First-principles data

| compound | system | theory | remark | ²⁵Mg nuclear quadrupole coupling constant [MHz] | ∫(ρ↑ − ρ↓) dV over the atom's Voronoi cell [electrons] |
|---|---|---|---|---|---|
| rocksalt magnesium oxide | (Na_{Mg}–Li_{Mg}) defect complex, charge -1, spin 1/2, about Cs symmetry, nucleus: Mg with 6 O at 2.03 to 2.12 Å, 2.11 Å from the atom with the most spin | DD-PBE0 on HSE06 geometries | HSE06, which gave the structure, may spread the hole too far | -3.27 | 0.001 |